Calculated properties

Crystal, Space group, System, Theory, Remark, Result
tetragonal C2GeMn6Zn, P4/mmm, -, LDA, -, average DOS within approximately ±0.2 eV of the Fermi level 0.857 states/eV per atom; DOS spin polarization near EF -18.30 %; maximum atom-resolved spin moment 1.541 μ_B; isotropic shear modulus μ (Hill approximation) 131.0 GPa; VRH-averaged elastic modulus E 335.2 GPa; C11 538.4 GPa
GaSb, P4/mmm, -, PBE, -, average DOS within approximately ±0.2 eV of the Fermi level 0.467 states/eV per atom
hcp copper, P63/mmc, -, PBEsol, -, average DOS within approximately ±0.2 eV of the Fermi level 0.324 states/eV per atom; Fermi velocity averaged over the Fermi surface 10.00 10⁵ m/s
tetragonal AlV, P4/mmm, on the lattice of TiAl, r2SCAN, -, average DOS within approximately ±0.2 eV of the Fermi level 0.775 states/eV per atom; Fermi velocity averaged over the Fermi surface 3.775 10⁵ m/s; DOS spin polarization near EF 2.73 %; maximum atom-resolved spin moment 0.201 μ_B
monoclinic selenium, C2/m, -, LDA, doubtful, average DOS within approximately ±0.2 eV of the Fermi level 0.180 states/eV per atom
Ni3Pd, Fm-3m, at 2.5 GPa, LDA, -, average DOS within approximately ±0.2 eV of the Fermi level 1.842 states/eV per atom; Fermi velocity averaged over the Fermi surface 2.142 10⁵ m/s; DOS spin polarization near EF -50.45 %; maximum atom-resolved spin moment 0.567 μ_B
orthorhombic CoFe2H6Y, Amm2, on the lattice of YV2CoH6, LDA, -, average DOS within approximately ±0.2 eV of the Fermi level 0.629 states/eV per atom; DOS spin polarization near EF -47.59 %; maximum atom-resolved spin moment 2.194 μ_B
W4Mo, R-3m, "+2% biaxial strain in the (0001) plane, other dimensions held", PBEsol, -, average DOS within approximately ±0.2 eV of the Fermi level 0.470 states/eV per atom; energy relative to the unstrained structure 26.76 meV/atom; mean biaxial stress (tension positive) 13.07 GPa
tetragonal O6PbRu2Sr, I-42m, +2% biaxial strain in the (110) plane, RPBE, -, average DOS within approximately ±0.2 eV of the Fermi level 0.496 states/eV per atom; DOS spin polarization near EF -30.57 %; maximum atom-resolved spin moment 1.205 μ_B
Mg2Zn2SSeTe2, P4mm, -, LDA, -, average DOS within approximately ±0.2 eV of the Fermi level 0.144 states/eV per atom
ZrAlB4, Pmmm, -, r2SCAN+rVV10, -, average DOS within approximately ±0.2 eV of the Fermi level 0.145 states/eV per atom
orthorhombic hafnium digermanide, Cmcm, -, LDA (VWN), -, average DOS within approximately ±0.2 eV of the Fermi level 0.277 states/eV per atom
trigonal CGe2PbSi2, P3m1, -, PBE, "doubtful: the cells may differ in a second way, such as a distortion that only some of them made, so their differences needn't come from the stated change", average DOS within approximately ±0.2 eV of the Fermi level 0.288 states/eV per atom
LiAg2Sb, Fm-3m, -, r2SCAN+D3(BJ), -, average DOS within approximately ±0.2 eV of the Fermi level 0.090 states/eV per atom
tetragonal CHfNTi, I-4m2, -, rev-vdW-DF2, -, average DOS within approximately ±0.2 eV of the Fermi level 0.303 states/eV per atom
orthorhombic CuSn4, Ccce, -3% biaxial strain in the (010) plane, r2SCAN, doubtful, average DOS within approximately ±0.2 eV of the Fermi level 0.439 states/eV per atom; energy relative to the unstrained structure 6.788 meV/atom; mean biaxial stress (tension positive) -2.873 GPa